cubic MgPtCuIn (space group F$\bar{4}$3m, no. 216), palladium on the copper site (PdCu), 1 of 8 replaced by HSE => substitution energy -1.22 eV
hexagonal Au$_3$Ag$_3$Al$_2$ (space group P$\bar{6}$2m, no. 189), mercury on the gold site (HgAu), 1 of 9 replaced by r2SCAN-L (remark: doubtful: it includes the strain energy of another functional's geometry) => substitution energy 1.14 eV
trigonal ScPtGa (space group P31m, no. 157), germanium on the gallium site (GeGa), 1 of 9 replaced by GGA-PBEsol => substitution energy -0.10 eV
tetragonal Al$_6$As$_5$Sb (space group P$\bar{4}$m2, no. 115), germanium on the arsenic site (GeAs) (site 3 of 3), 1 of 20 replaced by r²SCAN => substitution energy 2.12 eV
LaPtAs (space group P63/mmc), P substituting for As, 1 in 12 by SOGGA (remark: doubtful: it includes the strain energy of another functional's geometry) => substitution energy -0.32 eV
CuCo2Sn2 (space group P2/c), Pt substituting for Co (11-fold site), 1 in 12 by GGA-PBEsol (remark: doubtful: it relaxed to a cell whose proportions differ from the given one's by over 8%) => substitution energy -0.35 eV
Z-phase NbCrN, aluminum on the chromium site (AlCr), 1 of 8 replaced by r2SCAN+rVV10 => substitution energy 0.17 eV
GeS2 (space group P42/nmc), Bi substituting for S, 1 in 16 by MACE-MPA-0+D3(BJ) (machine-learned potential) => substitution energy 0.87 eV
rhombohedral Sb$_2$Se$_2$Te (space group R$\bar{3}$m, no. 166), ruthenium on the antimony site (RuSb), 1 of 14 replaced by r²SCAN (remark: doubtful: it includes the strain energy of another functional's geometry) => substitution energy 0.44 eV
D019 Ti3Sn (space group P63/mmc), V substituting for Sn, 1 in 6 by rMS-RPBEl (remark: doubtful: it includes the strain energy of another functional's geometry) => substitution energy 1.97 eV
Sc4CuC2Sb (space group P-6m2), Ga substituting for Sb, 1 in 4 by PET-OMAD-S (machine-learned potential) => substitution energy 0.35 eV
monoclinic SnGe$_5$C$_2$ (space group Cm, no. 8), phosphorus on the carbon site (PC) (next to 4 Ge), 1 of 8 replaced by MACE-MPA-0 (machine-learned potential) => substitution energy -1.73 eV